Simulation summary

When FeNiPdPt (P4$_2$/mmc, No. 131) is calculated with r2SCAN with spin-orbit coupling, self-consistent, the magnetic anisotropy constant K (r²SCAN, self-consistent) is -1.25 MJ/m³ and the magnetocrystalline anisotropy energy per magnetic site in r2SCAN with self-consistent spin-orbit coupling is -0.210 meV. When BiMnOsO$_6$ (P312, No. 149) is calculated with r2SCAN with spin-orbit coupling, self-consistent, the magnetic anisotropy constant K (r²SCAN, self-consistent) is 11.40 MJ/m³ and the magnetocrystalline anisotropy energy per magnetic site in r2SCAN with self-consistent spin-orbit coupling is 3.965 meV. When FeNi$_2$Pt (P4/mmm, No. 123) is calculated with r2SCAN with spin-orbit coupling, self-consistent, the magnetic anisotropy constant K (r²SCAN, self-consistent) is 1.56 MJ/m³ and the magnetocrystalline anisotropy energy per magnetic site in r2SCAN with self-consistent spin-orbit coupling is 0.159 meV. When CaMnZnSb2 (P-3m1) is calculated with r2SCAN with spin-orbit coupling, self-consistent, the magnetic anisotropy constant K (r²SCAN, self-consistent) is -0.28 MJ/m³ and the magnetocrystalline anisotropy energy per magnetic site in r2SCAN with self-consistent spin-orbit coupling is -0.230 meV. We ran r2SCAN with spin-orbit coupling, self-consistent on MnFeAs (P-62m) and found that its magnetic anisotropy constant K (r²SCAN, self-consistent) is -0.37 MJ/m³ and its magnetocrystalline anisotropy energy per magnetic site in r2SCAN with self-consistent spin-orbit coupling is -0.046 meV. We ran r2SCAN with spin-orbit coupling, self-consistent on Fe2PoO5 (P4/mmm) and found that its magnetic anisotropy constant K (r²SCAN, self-consistent) is -2.26 MJ/m³ and its magnetocrystalline anisotropy energy per magnetic site in r2SCAN with self-consistent spin-orbit coupling is -0.784 meV. We ran r2SCAN with spin-orbit coupling, self-consistent on RbLiOs$_2$O$_6$ (P6$_3$/mmc, No. 194) and found that its magnetic anisotropy constant K (r²SCAN, self-consistent) is -11.72 MJ/m³ and its magnetocrystalline anisotropy energy per magnetic site in r2SCAN with self-consistent spin-orbit coupling is -4.875 meV. We ran the calculation of magnetocrystalline anisotropy (cubic symmetry alone, to second order) on K2NaCrF6 (Fm-3m) and found that its magnetic anisotropy constant K (r²SCAN, self-consistent) is 0.00 MJ/m³, its magnetocrystalline anisotropy energy per magnetic site in r2SCAN with self-consistent spin-orbit coupling is 0.000 meV, its μ0H_a (r2SCAN, self-consistent) is 0.0 T, its upper bound on (BH)_max from self-consistent r2SCAN is 0 kJ/m³ and its magnetic hardness parameter κ (self-consistent r2SCAN) is 0.00. We ran r2SCAN with spin-orbit coupling, self-consistent on W$_4$FeCoB$_4$ (P4/m, No. 83) and found that its magnetic anisotropy constant K (r²SCAN, self-consistent) is -0.25 MJ/m³ and its magnetocrystalline anisotropy energy per magnetic site in r2SCAN with self-consistent spin-orbit coupling is -0.164 meV. When perovskite rubidium trifluoromanganate (Pm$\bar{3}$m, No. 221) is calculated with the calculation of magnetocrystalline anisotropy (cubic symmetry alone, to second order), the magnetic anisotropy constant K (r²SCAN, self-consistent) is 0.00 MJ/m³ and the magnetocrystalline anisotropy energy per magnetic site in r2SCAN with self-consistent spin-orbit coupling is 0.000 meV. When fct iron platinum is calculated with r2SCAN with spin-orbit coupling, self-consistent, the magnetic anisotropy constant K (r²SCAN, self-consistent) is 10.15 MJ/m³ and the magnetocrystalline anisotropy energy per magnetic site in r2SCAN with self-consistent spin-orbit coupling is 1.762 meV. When Ta$_3$MnFe$_2$ (P$\bar{3}$m1, No. 164) is calculated with r2SCAN with spin-orbit coupling, self-consistent, the magnetic anisotropy constant K (r²SCAN, self-consistent) is 0.32 MJ/m³ and the magnetocrystalline anisotropy energy per magnetic site in r2SCAN with self-consistent spin-orbit coupling is 0.085 meV.